Compound; Case; Method; Remark; Intensity-weighted average harmonic wavenumber [cm-1]
α-cristobalite SiO2(101) with 4.9 single silanols per nm²; "band of the bend of OH bonded to Si (mixed with the Si-O stretch of OH bonded to Si; motion of the slab's own bonds; 2 modes per cell) at the reacting site before the step Mo(CO)6 → Mo(CO)5* + CO, 1.6 nm² cell"; rev-vdW-DF2; such values missed their lab check in r2SCAN+rVV10; 975